Formula & System & Functional & Remark & Kinetic energy of the reflected Ar [eV] & Share of its energy that the reflected Ar keeps [%] \\
\hline
silicon (111) terminated atop every surface silicon atom by hydrogen, with 5.2 hydrogen per nm² exchanged for chlorine & one impact of a neutral 25 eV Ar atom, incident along the normal, on a line that passes 1.16 Å from Cl 2.0 Å above the top and 1.16 Å from Si 0.1 Å below the top, slab at 0 K & PBEsol molecular dynamics & not checked against measurements; one trajectory, not a mean & 1.95 & 7.8 \\
Si$_{0.5}$Ge$_{0.5}$(100)-(2×1):Cl surface with one Cl bonded to each dimer atom & one impact of a neutral 50 eV Ar atom, incident at 75° from the normal, on a line that passes 1.85 Å from Cl 1.9 Å above the top and 1.08 Å from Cl 2.0 Å above the top, slab at 0 K & r2SCAN molecular dynamics & not checked against measurements; the error in the total energy is over a tenth of the energy lost; one trajectory, not a mean & 43.10 & 86.2 \\